Q: What does HSE06 give for MgPtAl intermetallic [Pnma]?
A: The density of states within about 0.4 eV of the Fermi level is 0.291 states/eV per atom.